Within PET-MAD-S 1.6 (machine-learned potential), Hf2LiGa (space group Fm-3m) is found to have a lowest optical phonon at the zone centre (negative if imaginary) of 129.7 cm⁻¹.

Within PET-OMat-S (machine-learned potential), ScZrRuPt (space group F-43m) is found to have a lowest optical phonon at the zone centre (negative if imaginary) of 100.4 cm⁻¹.